Computed values

1. amorphous InGaZnO4, Zn atom (with a share of the trapped electrons; neighbours O at 1.96, 2.03 and 2.05 Å; nearest metal In at 2.67 Å; 1.94 Å from the defect) at an O vacancy holding one H (charge -1; as H on metal; the missing O was bonded to 1 In, 1 Ga and 1 Zn; nearest metals In at 1.8 Å, Zn at 1.9 Å, Ga at 2.1 Å, In at 2.7 Å and In at 3.5 Å): DFT (r2SCAN) (remark: a learned potential made the glass; it may ionize in a larger cell; metals trap two of the electrons, and in HSE06 such forms are almost never as stable as charge +1) gain of s electrons in the atom's sphere (relative to the same atom without the defect) 0.06
2. a-In-Ga-O (cation ratio In:Ga = 1:1), In atom (with a share of the trapped electrons; neighbours O at 2.11, 2.15 and 2.20 Å; nearest metal Ga at 2.62 Å; 1.71 Å from the defect) at an O vacancy (charge 0; the missing O was bonded to 2 In and 1 Ga; nearest metals Ga at 1.5 Å, In at 1.7 Å, In at 2.7 Å, Ga at 3.1 Å and Ga at 3.2 Å): DFT (r2SCAN) (remark: a learned potential made the glass) gain of s electrons in the atom's sphere (relative to the same atom without the defect) 0.14
3. amorphous In-Ga-Zn oxide (In:Ga:Zn = 1:1:4), Zn atom (with a share of the trapped electrons; neighbours O at 2.04, 2.07 and 2.11 Å; nearest metal Zn at 2.67 Å; 1.57 Å from the defect) at an O vacancy holding one H (charge -1; as H on metal; the missing O was bonded to 1 Ga and 2 Zn; nearest metals Zn at 1.6 Å, Zn at 1.7 Å, Zn at 2.1 Å, Zn at 2.2 Å and Zn at 3.3 Å): DFT (r2SCAN) (remark: a learned potential made the glass; it may ionize in a larger cell; metals trap two of the electrons, and in HSE06 such forms are almost never as stable as charge +1; includes a lasting rearrangement of the glass) gain of s electrons in the atom's sphere (relative to the same atom without the defect) 0.07
4. a-Ga-Zn-O (cation ratio Ga:Zn = 1:1), Zn atom (with a share of the trapped electrons; neighbours O at 1.93, 2.08 and 2.14 Å; nearest metal Ga at 2.41 Å; 3.67 Å from the defect) at interstitial H (charge -1; as a hydroxyl; nearest metals Ga at 2.4 Å, Zn at 2.4 Å, Ga at 2.7 Å, Ga at 2.8 Å and Ga at 2.8 Å): DFT (r2SCAN) (remark: a learned potential made the glass; metals trap two of the electrons, and in HSE06 such forms are almost never as stable as charge +1; includes a lasting rearrangement of the glass) gain of s electrons in the atom's sphere (relative to the same atom without the defect) 0.09
5. amorphous In-Zn oxide (In:Zn = 2:1), Zn atom (with a share of the trapped electrons; neighbours O at 1.90, 1.94 and 2.19 Å; nearest metal In at 2.72 Å; 1.76 Å from the defect) at an O vacancy holding one H (charge -1; as H on metal; the missing O was bonded to 3 In and 1 Zn; nearest metals Zn at 1.8 Å, In at 1.8 Å, In at 2.2 Å, Zn at 2.9 Å and In at 3.2 Å): DFT (r2SCAN) (remark: a learned potential made the glass; it may ionize in a larger cell; metals trap two of the electrons, and in HSE06 such forms are almost never as stable as charge +1) gain of s electrons in the atom's sphere (relative to the same atom without the defect) 0.05
6. a-In-Ga-O (cation ratio In:Ga = 1:5), In atom (with a share of the trapped electrons; neighbours O at 2.12, 2.17, 2.17 and 2.21 Å; nearest metal In at 2.84 Å; 3.59 Å from the defect) at interstitial H (charge -1; as a hydroxyl; nearest metals Ga at 2.6 Å, Ga at 2.6 Å, In at 2.8 Å, Ga at 3.1 Å and Ga at 3.1 Å): DFT (r2SCAN) (remark: a learned potential made the glass; metals trap two of the electrons, and in HSE06 such forms are almost never as stable as charge +1) gain of s electrons in the atom's sphere (relative to the same atom without the defect) 0.09
7. amorphous phase of In-Ga-Zn-O with 2:1:2 cation stoichiometry, In atom (with a share of the trapped electrons; neighbours O at 2.12, 2.17, 2.20 and 2.25 Å; nearest metal In at 2.87 Å; 2.12 Å from the defect) at an O vacancy holding one H (charge -1; as H on metal; the missing O was bonded to 3 In; nearest metals In at 2.1 Å, In at 2.1 Å, In at 2.2 Å, Ga at 3.3 Å and In at 3.3 Å): DFT (r2SCAN) (remark: a learned potential made the glass; metals trap two of the electrons, and in HSE06 such forms are almost never as stable as charge +1) gain of s electrons in the atom's sphere (relative to the same atom without the defect) 0.07
8. amorphous In2O3, In atom (with a share of the trapped electrons; neighbours O at 2.10, 2.16, 2.25 and 2.43 Å; nearest metal In at 2.86 Å; 1.75 Å from the defect) at an O vacancy (charge 0; the missing O was bonded to 3 In; nearest metals In at 1.8 Å, In at 1.8 Å, In at 2.5 Å, In at 3.4 Å and In at 3.7 Å): DFT (r2SCAN) (remark: a learned potential made the glass) gain of s electrons in the atom's sphere (relative to the same atom without the defect) 0.11
9. amorphous phase of In-Ga-Zn-O with 10:1:1 cation stoichiometry, In atom (with a share of the trapped electrons; neighbours O at 2.16, 2.19, 2.22, 2.25 and 2.43 Å; nearest metal In at 3.01 Å; 2.09 Å from the defect) at an O vacancy (charge 0; the missing O was bonded to 3 In; nearest metals In at 1.4 Å, In at 2.1 Å, In at 2.2 Å, In at 3.2 Å and In at 3.6 Å): DFT (r2SCAN) (remark: a learned potential made the glass) gain of s electrons in the atom's sphere (relative to the same atom without the defect) 0.05
10. amorphous phase of In-Ga-Zn-O with 3:1:2 cation stoichiometry, In atom (with a share of the trapped electrons; neighbours O at 2.23, 2.34, 2.36 and 2.60 Å; nearest metal In at 3.09 Å; 1.5 Å from the defect) at an O vacancy holding one H (charge -1; as H on metal; the missing O was bonded to 3 In; nearest metals In at 1.5 Å, In at 2.2 Å, Ga at 2.5 Å, In at 2.7 Å and In at 3.5 Å): DFT (r2SCAN) (remark: a learned potential made the glass; it may ionize in a larger cell; metals trap two of the electrons, and in HSE06 such forms are almost never as stable as charge +1; includes a lasting rearrangement of the glass) gain of s electrons in the atom's sphere (relative to the same atom without the defect) 0.23
11. amorphous Ga2O3, Ga atom (with a share of the trapped electrons; neighbours O at 1.89, 1.98, 2.03 and 2.04 Å; nearest metal Ga at 2.45 Å; 1.5 Å from the defect) at an O vacancy (charge 0; the missing O was bonded to 3 Ga; nearest metals Ga at 1.4 Å, Ga at 1.5 Å, Ga at 2.3 Å, Ga at 3.2 Å and Ga at 3.6 Å): DFT (r2SCAN) (remark: a learned potential made the glass) gain of s electrons in the atom's sphere (relative to the same atom without the defect) 0.07
12. amorphous phase of In-Ga-Zn-O with 2:1:1 cation stoichiometry, In atom (with a share of the trapped electrons; neighbours O at 2.08, 2.11, 2.21 and 2.27 Å; nearest metal In at 3.03 Å; 2.26 Å from the defect) at an O vacancy holding one H (charge -1; as H on metal; the missing O was bonded to 2 In and 1 Ga; nearest metals In at 1.9 Å, Ga at 2.1 Å, In at 2.3 Å, Zn at 2.7 Å and Zn at 3.2 Å): DFT (r2SCAN) (remark: a learned potential made the glass; it may ionize in a larger cell; metals trap two of the electrons, and in HSE06 such forms are almost never as stable as charge +1) gain of s electrons in the atom's sphere (relative to the same atom without the defect) 0.10
13. amorphous phase of In-Ga-Zn-O with 4:2:3 cation stoichiometry, Ga atom (with a share of the trapped electrons; neighbours O at 1.85, 1.85 and 1.87 Å; nearest metal In at 2.57 Å; 2.69 Å from the defect) at interstitial H (charge -1; as a hydroxyl; nearest metals Zn at 2.4 Å, Zn at 2.6 Å, Ga at 2.7 Å, In at 2.8 Å and In at 2.8 Å): DFT (r2SCAN) (remark: a learned potential made the glass; metals trap two of the electrons, and in HSE06 such forms are almost never as stable as charge +1) gain of s electrons in the atom's sphere (relative to the same atom without the defect) 0.08
14. a-In-Ga-O (cation ratio In:Ga = 3:1), In atom (with a share of the trapped electrons; neighbours O at 2.14, 2.17, 2.19 and 2.22 Å; nearest metal In at 2.71 Å; 3.7 Å from the defect) at an O vacancy holding one H (charge -1; as H on metal; the missing O was bonded to 2 In and 2 Ga; nearest metals Ga at 2.0 Å, In at 2.2 Å, In at 2.4 Å, Ga at 2.5 Å and Ga at 3.3 Å): DFT (r2SCAN) (remark: a learned potential made the glass; it may ionize in a larger cell; metals trap two of the electrons, and in HSE06 such forms are almost never as stable as charge +1; includes a lasting rearrangement of the glass) gain of s electrons in the atom's sphere (relative to the same atom without the defect) 0.10
15. a-In-Zn-O (cation ratio In:Zn = 1:1), Zn atom (with a share of the trapped electrons; neighbours O at 1.97, 2.03 and 2.11 Å; nearest metal In at 2.73 Å; 2.41 Å from the defect) at interstitial H (charge -1; as a hydroxyl; nearest metals Zn at 2.4 Å, Zn at 2.5 Å, In at 2.5 Å, In at 2.6 Å and In at 2.7 Å): DFT (r2SCAN) (remark: a learned potential made the glass; it may ionize in a larger cell; metals trap two of the electrons, and in HSE06 such forms are almost never as stable as charge +1; includes a lasting rearrangement of the glass) gain of s electrons in the atom's sphere (relative to the same atom without the defect) 0.05
16. amorphous phase of In-Ga-Zn-O with 1:3:2 cation stoichiometry, In atom (with a share of the trapped electrons; neighbours O at 2.15, 2.22, 2.23 and 2.36 Å; nearest metal Zn at 2.52 Å; 2.73 Å from the defect) at an O vacancy holding one H (charge -1; as H on metal; the missing O was bonded to 1 In, 1 Ga and 2 Zn; nearest metals Ga at 1.5 Å, Zn at 1.9 Å, Zn at 2.6 Å, In at 2.7 Å and Ga at 3.6 Å): DFT (r2SCAN) (remark: a learned potential made the glass; it may ionize in a larger cell; metals trap two of the electrons, and in HSE06 such forms are almost never as stable as charge +1) gain of s electrons in the atom's sphere (relative to the same atom without the defect) 0.15
17. a-In-Zn-O (cation ratio In:Zn = 1:3), Zn atom (with a share of the trapped electrons; neighbours O at 1.90, 1.94 and 1.99 Å; nearest metal In at 2.66 Å; 2.36 Å from the defect) at interstitial H (charge -1; as a hydroxyl; nearest metals Zn at 2.4 Å, Zn at 2.4 Å, In at 2.5 Å, In at 2.6 Å and Zn at 3.4 Å): DFT (r2SCAN) (remark: a learned potential made the glass; it may ionize in a larger cell; metals trap two of the electrons, and in HSE06 such forms are almost never as stable as charge +1) gain of s electrons in the atom's sphere (relative to the same atom without the defect) 0.07
18. amorphous phase of In-Ga-Zn-O with 1:2:1 cation stoichiometry, Ga atom (with a share of the trapped electrons; neighbours O at 1.89, 1.91 and 2.00 Å; nearest metal In at 2.76 Å; 1.65 Å from the defect) at an O vacancy (charge 0; the missing O was bonded to 1 In, 2 Ga and 1 Zn; nearest metals Ga at 1.6 Å, In at 1.7 Å, Ga at 2.5 Å, Zn at 2.6 Å and In at 3.8 Å): DFT (r2SCAN) (remark: a learned potential made the glass) gain of s electrons in the atom's sphere (relative to the same atom without the defect) 0.10
19. amorphous In-Ga-Zn oxide (In:Ga:Zn = 3:2:1), In atom (with a share of the trapped electrons; neighbours O at 2.11, 2.15 and 2.20 Å; nearest metal In at 2.80 Å; 2.22 Å from the defect) at an O vacancy holding one H (charge -1; as H on metal; the missing O was bonded to 2 In and 2 Ga; nearest metals Ga at 2.0 Å, In at 2.1 Å, In at 2.2 Å, Ga at 2.2 Å and In at 3.5 Å): DFT (r2SCAN) (remark: a learned potential made the glass; metals trap two of the electrons, and in HSE06 such forms are almost never as stable as charge +1) gain of s electrons in the atom's sphere (relative to the same atom without the defect) 0.14
20. amorphous phase of In-Ga-Zn-O with 5:1:3 cation stoichiometry, In atom (with a share of the trapped electrons; neighbours O at 2.07, 2.22, 2.23, 2.36 and 2.42 Å; nearest metal In at 3.01 Å; 2.06 Å from the defect) at an O vacancy (charge 0; the missing O was bonded to 4 In; nearest metals In at 1.7 Å, In at 1.9 Å, In at 2.1 Å, In at 2.6 Å and Zn at 3.2 Å): DFT (r2SCAN) (remark: a learned potential made the glass; it may ionize in a larger cell) gain of s electrons in the atom's sphere (relative to the same atom without the defect) 0.06
21. amorphous phase of In-Ga-Zn-O with 2:1:3 cation stoichiometry, In atom (with a share of the trapped electrons; neighbours O at 2.10, 2.17 and 2.28 Å; nearest metal Ga at 2.66 Å; 1.72 Å from the defect) at an O vacancy holding one H (charge -1; as H on metal; the missing O was bonded to 1 In, 2 Ga and 1 Zn; nearest metals Ga at 1.3 Å, In at 1.7 Å, Zn at 2.7 Å, Ga at 3.1 Å and Zn at 3.3 Å): DFT (r2SCAN) (remark: a learned potential made the glass; metals trap two of the electrons, and in HSE06 such forms are almost never as stable as charge +1) gain of s electrons in the atom's sphere (relative to the same atom without the defect) 0.15
22. amorphous In-Ga-Zn oxide (In:Ga:Zn = 1:1:2), Ga atom (with a share of the trapped electrons; neighbours O at 1.86, 1.93 and 1.99 Å; nearest metal Zn at 2.39 Å; 4.5 Å from the defect) at an O vacancy holding one H (charge -1; as H on metal; the missing O was bonded to 1 Ga and 2 Zn; nearest metals Zn at 1.6 Å, Zn at 1.9 Å, Ga at 2.0 Å, Zn at 2.9 Å and Ga at 3.3 Å): DFT (r2SCAN) (remark: a learned potential made the glass; it may ionize in a larger cell; metals trap two of the electrons, and in HSE06 such forms are almost never as stable as charge +1) gain of s electrons in the atom's sphere (relative to the same atom without the defect) 0.12
23. amorphous In-Ga-Zn oxide (In:Ga:Zn = 4:1:1), Ga atom (with a share of the trapped electrons; neighbours O at 1.88, 1.89 and 1.98 Å; nearest metal In at 2.66 Å; 1.42 Å from the defect) at an O vacancy (charge 0; the missing O was bonded to 1 In and 2 Ga; nearest metals Ga at 1.4 Å, In at 1.9 Å, Ga at 2.0 Å, In at 3.5 Å and In at 3.6 Å): DFT (r2SCAN) (remark: a learned potential made the glass) gain of s electrons in the atom's sphere (relative to the same atom without the defect) 0.10
24. amorphous Ga-Zn oxide (Ga:Zn = 1:2), Zn atom (with a share of the trapped electrons; neighbours O at 1.98, 2.00 and 2.07 Å; nearest metal Ga at 2.35 Å; 5.37 Å from the defect) at an O vacancy holding one H (charge -1; as H on metal; the missing O was bonded to 2 Ga and 1 Zn; nearest metals Zn at 1.6 Å, Ga at 1.8 Å, Zn at 3.0 Å, Ga at 3.2 Å and Zn at 3.3 Å): DFT (r2SCAN) (remark: a learned potential made the glass; metals trap two of the electrons, and in HSE06 such forms are almost never as stable as charge +1) gain of s electrons in the atom's sphere (relative to the same atom without the defect) 0.09